Simulation summary

We ran PBEsol on the band of the C-Si stretch of SiH3 bonded to C (mixed with the symmetric Si-C stretch of C bonded to four Si; one mode per cell) at the reacting site after the step Si2H6(g) → SiH3* + SiH3* (at the two atoms of one dimer (bare Si and bare C)) on otherwise H-covered Si(001)-2×1 (2.4 nm² cell) (remark: not checked against measurements; the product may have lower forms) and found that its infrared intensity (per cell, field normal to the surface) is 17 km/mol.

When randomly placed Pt atoms on Rh sites in cubic rhodium [Fm-3m, no. 225] (5.8 defects per 100 lattice sites) is calculated with r2SCAN on PBEsol geometries, the density of states at the Fermi level is 1.2 states/(eV atom).

When a loss peak (mostly the bend of OH bonded to Hf and Si) in the infrared difference spectrum (after less before, reacting groups only, field normal to the surface, 20 cm-1 line width) of the step O-HfCl3* + MeNH2 → O-HfCl2(NHMe)* + HCl (earlier: HfCl4 binds at O-H and loses Cl as HCl) on OH-terminated α-cristobalite SiO2(101) with 4.9 single Si-OH groups per nm² (in-plane cell area of 1.6 nm²) is calculated with r2SCAN+rVV10 (remark: such values missed their lab check in r2SCAN+rVV10; the product may have lower forms), the harmonic wavenumber is 1136 cm-1.

When the second transition state in the aqueous cleavage of the Si-O bond of Si(CH3)(OH)2-OSiH3 (a cluster model of a low-k organosilicate) by F⁻ (1 further explicit water, etchant at 1 mol/L, associative path; at this point: Si-O breaks) is calculated with B3LYP-D4/C-PCM, the Si-O distance (bond to the leaving group) is 2.446 Å and the magnitude of the imaginary frequency is 101 cm-1.